| formula | symmetry | system | theory | remark | result |
|---|---|---|---|---|---|
| ε1-copper germanide(001) surface | - | 4.5 Å thick film | DFT (r2SCAN) | - | mean nearest-neighbour distance 2.493 Å; separation of the film's two opposite outermost atomic planes 2.588 Å; shortest interatomic distance d_min 2.491 Å |
| YCu4Ga8 | C2/m | Pd substituting for Cu, 1 in 8 | DFT (r2SCAN) | - | electronic density of states near the Fermi level (within about 0.4 eV) 0.271 states/eV per atom |
| CoGa2S4 | I-4 | In substituting for Co, 12.5% In | DFT-PBEsol | - | theoretical widest band gap in the vicinity of the Fermi level 0.320 eV; theoretical HOMO-LUMO energy gap ΔE_HL 0.000 eV |
| orthorhombic KAu₃Sn₃(100) surface | Pmmn | 7.0 Å thick film | hybrid DFT (HSE06) | doubtful: the k-mesh, or the interpolation on it, may be too coarse | electronic density of states near the Fermi level (within about 0.2 eV) 0.285 states/eV per atom |